HSE06 gives ordered SnSe<sub>0.875</sub>S<sub>0.125</sub> (Cm) (remark: doubtful: it includes the strain energy of another functional's geometry) an enthalpy of mixing ΔH<sub>mix</sub> from the Pnma end members SnS and SnSe of 0.892 meV atom⁻¹.